{"formula": "Fe2Ru3Ni3", "sg": "Pmmm", "case": "+1.2% uniaxial strain along [010]", "xc": "DFT (PBEsol)", "lattice constant a [Å]": 3.539, "lattice constant b [Å]": 3.659, "unit-cell parameter c [Å]": 7.278, "density ρ [g cm⁻³]": 10.41, "average nearest-neighbor distance [Å]": 2.529, "minimum first-shell coordination distance d_min of Ni [Å]": 2.523}
{"formula": "trigonal Ta2Zn4O9", "sg": "P-3c1", "xc": "DFT-LDA", "average electron effective mass [m_0]": 0.51}
{"formula": "monoclinic Ni5Ir3Ge2Si6", "sg": "Pm", "case": "under biaxial strain of -1% in the (001) plane", "xc": "PET-OMat-S (machine-learned potential)", "elastic strain energy [meV/atom]": 2.210, "mean in-plane normal stress in the tension-positive convention [GPa]": -2.666}
{"formula": "Ba3VO5", "sg": "I4/mcm", "xc": "DFT-LDA", "remark": "doubtful", "volume per atom [Å³/atom]": 16.2}
{"formula": "monoclinic In8P3As5", "sg": "Pm", "case": "under biaxial strain of -1% in the (001) plane", "xc": "DFT (PBEsol)", "elastic strain energy [meV/atom]": 2.110, "mean in-plane normal stress in the tension-positive convention [GPa]": -1.253}
{"formula": "tetragonal Cu8NiSb3", "sg": "I-4m2", "case": "+1% [001] uniaxial strain, lateral dimensions fixed", "xc": "DFT (PBE)", "DOS within ~0.4 eV of E_F [states/eV per atom]": 0.370}
{"formula": "In3AlO6", "sg": "R3", "case": "+1% biaxial strain in the (10-10) plane", "xc": "SevenNet-0 (machine-learned potential)", "volume per atom [Å³/atom]": 12.1}
{"formula": "monoclinic VTiZr2Si8", "sg": "P2", "xc": "DFT (PBEsol)", "average of the 10 shortest interatomic distances from the V site [Å]": 2.689}
{"formula": "trigonal WTaC", "sg": "P3m1", "case": "at the lattice parameters of TaNbC", "xc": "DFT (PBEsol)", "c-axis resistivity–mean free path product [10⁻¹⁶ Ω m²]": 10.18}
{"formula": "tetragonal Fe2CoSr3O6", "sg": "P4/mmm", "xc": "HSE06 hybrid DFT", "maximum atom-resolved spin moment [μB]": 3.269}
{"formula": "InAlPSb", "sg": "P3m1", "case": "-0.8% biaxial strain in the (10-10) plane", "xc": "DFT-LDA", "theoretical bandgap energy [eV]": 0.00}
{"formula": "LaY", "sg": "P-6m2", "case": "+2.4% biaxial strain in the (0001) plane", "xc": "DFT (PBEsol)", "volume per atom [Å³/atom]": 33.9}
{"formula": "tetragonal VTiCa2O6", "sg": "P4/mmm", "xc": "DFT (PBEsol)", "formation energy per atom [eV atom⁻¹]": -3.01}
{"formula": "trigonal GaIn2P3", "sg": "P3m1", "xc": "PET-OMAD-S (machine-learned potential)", "volume per atom [Å³/atom]": 23.6}
{"formula": "orthorhombic Pb3PtS4", "sg": "Cmmm", "xc": "DFT (PBE)", "theoretical bandgap energy [eV]": 0.00}
{"formula": "tetragonal ZrHfCN", "sg": "P4/mmm", "case": "at 3 GPa", "xc": "DFT (PBEsol)", "lattice constant a [Å]": 3.232, "unit-cell parameter c [Å]": 4.561, "density ρ [g cm⁻³]": 10.31, "average nearest-neighbor distance [Å]": 2.281, "minimum first-shell coordination distance d_min of Hf [Å]": 2.281, "longest Hf–neighbour distance in the first coordination sphere [Å]": 2.285}
{"formula": "monoclinic Bi2OsFeI2", "sg": "P2/m", "xc": "SevenNet-0 (machine-learned potential)", "minimum optical phonon frequency ω_min at the Γ point (imaginary modes negative) [cm-1]": 54.65}
{"formula": "tetragonal strontium hafnium oxide", "sg": "I4/mcm", "xc": "DFT (PBEsol)", "volume per atom [Å³/atom]": 13.5}
{"formula": "ZrCo6Ge6", "sg": "P6/mmm", "case": "+1% biaxial strain in the (0001) plane", "xc": "DFT-LDA", "DOS within ~0.4 eV of E_F [states/eV per atom]": 0.809}
{"formula": "tetragonal ZrHf3O8", "sg": "P-4m2", "xc": "DFT-LDA", "average electron effective mass [m_0]": 0.93}
{"formula": "orthorhombic AlB7As8", "sg": "Imm2", "xc": "PET-OMat-S+D3(BJ) (machine-learned potential)", "minimum optical phonon frequency ω_min at the Γ point (imaginary modes negative) [cm-1]": -235.7}
{"formula": "2H-NbSe2", "sg": "P63/mmc", "xc": "rVV10", "single-crystal elastic constant C33 [GPa]": 53.17, "single-crystal elastic constant C44 [GPa]": 5.14, "Hill-averaged Poisson ratio": 0.321, "experiment": "C33 54 GPa, C44 19 GPa"}
{"formula": "tetragonal Al2LuLaO6", "sg": "I-42m", "case": "-1% strain applied along the [110] axis", "xc": "DFT (PBE)", "volume per atom [Å³/atom]": 10.6}
{"formula": "WZrS3Se", "sg": "P3m1", "case": "-1.2% biaxial strain in the (0001) plane", "xc": "r²SCAN+D3(BJ)", "remark": "doubtful", "DOS within ~0.2 eV of E_F [states/eV per atom]": 0.195}